{"formula": "ordered Hf0.875Zr0.125Si", "sg": "Cm, no. 8", "xc": "MS-PBEl", "remark": "doubtful: it includes the strain energy of another functional's geometry", "enthalpy of mixing ΔH_mix from the Pnma end members HfSi and ZrSi [meV/atom]": 0.723}